First-principles data

## MoPd₄Pt (P2/m, No. 10)
DFT (r2SCAN) results
elastic constant (C44): 60.8 GPa
elastic constant (C55): 68.0 GPa
elastic constant (C66): 82.6 GPa
elastic constant (C15): 28.9 GPa
elastic constant (C25): -28.2 GPa
elastic constant (C35): 0.3 GPa

## Cr₂RuSe₄ (P-1, No. 2)
DFT (r2SCAN) results
elastic constant (C45): 2.2 GPa
elastic constant (C46): -0.2 GPa
elastic constant (C56): -0.8 GPa

## Co₄Ga₅Ru (P4/mmm, No. 123)
DFT (r2SCAN) results
elastic constant (C11): 274 GPa
elastic constant (C12): 122 GPa
elastic constant (C13): 131 GPa
elastic constant (C33): 301 GPa
elastic constant (C44): 116 GPa
elastic constant (C66): 119 GPa

## Ba2LaAg6 (P6/mmm)
DFT (r2SCAN) results
elastic constant (C11): 75.7 GPa
elastic constant (C12): 49.7 GPa
elastic constant (C13): 30.9 GPa
elastic constant (C33): 40.4 GPa
elastic constant (C44): 16.0 GPa